Simulation summary

The carbon-carbon pair (C_O–C_O) in monoclinic HfZrO4 [Pc, #7] (polar orthorhombic phase, Hf and Zr in alternate (001) planes, charge +2, at a 3-fold site of O, C1 symmetry, local vibrational mode: the only one, mainly a stretch of C-C) was studied in r2SCAN, where its KE(C)/KE(mode) for one of the defect's two C atoms equals 0.50 and its fractional contribution to the mode's kinetic energy from the defect's other carbon atom equals 0.50.